{"formula": "Sc₂TeSe₂ (011) surface", "sg": "#71", "xc": "r²SCAN", "VBM depth below vacuum [eV]": 5.8}
{"formula": "SrMn2F6", "sg": "Pnma", "case": "(201) surface", "xc": "r2SCAN+U", "VBM depth below vacuum [eV]": 5.3}
{"formula": "CdLiPS₄ (100) surface", "sg": "#82", "xc": "r²SCAN", "VBM depth below vacuum [eV]": 6.6}
{"formula": "V₃O₈H (101̄) surface", "sg": "#11", "xc": "r2SCAN+rVV10", "VBM depth below vacuum [eV]": 8.6}
{"formula": "tin sulfide Sn₃S₄", "sg": "#12", "case": "(001)-oriented surface", "xc": "r2SCAN+rVV10", "VBM depth below vacuum [eV]": 5.4}
{"formula": "fluorite CdF2", "sg": "Fm-3m", "case": "(111) surface", "xc": "r²SCAN", "VBM depth below vacuum [eV]": 8.6, "measured": "CdF2 (Fm-3m): ionisation energy 11.7 eV (photoemission threshold, UPS)"}
{"formula": "Cd2ZnTe3", "sg": "Cc", "case": "(010) surface", "xc": "r2SCAN+rVV10", "VBM depth below vacuum [eV]": 5.5}
{"formula": "aluminum arsenide (110) surface", "xc": "r²SCAN", "VBM depth below vacuum [eV]": 5.6, "measured": "AlAs (F-43m): ionisation energy 6 eV"}
{"formula": "Mg₃Se₂S (010) surface", "sg": "#9", "xc": "r2SCAN+rVV10", "VBM depth below vacuum [eV]": 6.4}
{"formula": "Sb₂C₄O₅F₁₂ (130) surface", "sg": "#15", "xc": "r2SCAN+D4", "VBM depth below vacuum [eV]": 8.4}
{"formula": "thortveitite-type indium disilicate (110) surface", "xc": "r²SCAN", "VBM depth below vacuum [eV]": 7.6}
{"formula": "As4Se4", "sg": "P21/c", "case": "(021) surface", "xc": "r2SCAN+rVV10", "VBM depth below vacuum [eV]": 5.4}